Calculated properties

Hf5ZrMnZn5 (space group Imm2) | DFT (PBEsol) | density of states within about 0.4 eV of the Fermi energy 0.503 states/eV per atom | ΔE_mix vs. Immm Zr6MnZn5 and Immm Hf6MnZn5 2.120 meV/atom
RhSn2 (space group Fm-3m), (311) surface, 11.4 Å thick | vdW-DF3-opt1 (remark: doubtful: it includes the strain energy of another functional's geometry) | surface energy σ 1.2 J/m^2
PdIn (space group Pm-3m), point defect Bi_Pd, 1/16 substitution | r2SCAN meta-GGA | density of states within about 0.4 eV of the Fermi energy 0.319 states/eV per atom
SrS3, film with its surfaces parallel to the (100) planes, thickness t ≈ 13 Å | HSE06 hybrid DFT | calculated minimum direct energy gap 2.343 eV
Li3NbO4 (space group P2/c), point defect Pb_Li (site 2 of 3), 1/12 substitution | TM | net μ_spin per cell 1 μB | largest local magnetic moment (spin contribution) 0.646 μB
Mg2Ag2In, film with its surfaces parallel to the (100) planes, about 8 Å thick, orientation given in the ordered crystal's axes, with gold in place of the outermost silver | r2SCAN meta-GGA | density of states within about 0.2 eV of the Fermi energy 0.370 states/eV per atom
YScN2 (space group I41/amd), (110) surface, 6.6 Å film | DFT-LDA | EA 2.4 eV
W2Mo (space group I4/mmm), (101) surface, 11.9 Å thick | HSE06 hybrid DFT (remark: doubtful: it includes the strain energy of another functional's geometry) | surface energy σ 4.1 J/m^2
Ti12FeCo3 (space group C2/m) | optPBE-vdW | density of states within about 0.4 eV of the Fermi energy 1.258 states/eV per atom
FeSi-type RuSi (space group P213), point defect Mo_Si, 1/16 substitution | rev-vdW-DF2 (remark: doubtful: it includes the strain energy of another functional's geometry) | ΔE_sub 2.0 eV
Sc3Rh2, (0001) film, about 11 Å thick | r2SCAN meta-GGA | density of states within about 0.2 eV of the Fermi energy 0.792 states/eV per atom
GdCuGe (space group P63/mmc) | SOGGA | magnetic moment per atom 2.3 Bohr magnetons per atom
La2OSe2 (space group Cmc21), (100) surface, 6.2 Å thick | DFT (PBEsol) | EA 2.7 eV
NbV2W3Mo6 (space group Cmmm) | DFT (PBEsol) | V/N 15 A^3/atom
Hf8Co4Sn3Sb (space group Cm) | PET-OMat-S (machine-learned potential) | E_form -0.4 eV per atom
La2AuCu (space group Pmn21), (100) surface, 9.3 Å thick | HSE06 hybrid DFT | vacuum work function 3.1 eV
AuCu2 (space group I4/mmm), (110) surface, 4.3 Å film | WC | vacuum work function 5.2 eV
InGa2AlP4 (space group P3m1), (11-20) surface, 9.8 Å thick | PBEsol+D3(BJ) | calculated minimum direct energy gap 1.657 eV
Cu2HgSnS2Se2 (space group C2), neutral point defect Sn_Hg, 32-atom supercell, elemental reference states | HSE06 hybrid DFT (remark: doubtful: it includes the strain energy of another functional's geometry) | ΔE_f 0.7 eV
NiV2S4 (space group C2/m) | DFT (PBEsol) | separation of the closest pair of atoms 2.274 angstrom
AlSiP3 (space group Pnma), (100) surface, 11.7 Å thick | HSE06 hybrid DFT | mean nearest-neighbour distance 2.241 angstrom | extent of the slab's atomic coordinates along the surface normal 10.69 angstrom | separation of the closest pair of atoms 2.165 angstrom
δ-Al3Ni2 (space group P-3m1), Cu substituting for Ni, 1 in 18 | DFT (PBEsol) | density of states within about 0.4 eV of the Fermi energy 0.266 states/eV per atom
AgTeF6 (space group Fm-3m), neutral point defect V_F, 32-atom supercell, elemental reference states | PET-MAD-S 1.6 (machine-learned potential) | ΔE_f 1.6 eV
Zr2ZnAl (space group I4/mmm), Pb substituting for Al, 1 in 8 | HISS | density of states within about 0.4 eV of the Fermi energy 0.575 states/eV per atom